DFT results

trigonal PbVNAs in No. 156; r2SCAN+rVV10; calculated energy band gap: 0.00 eV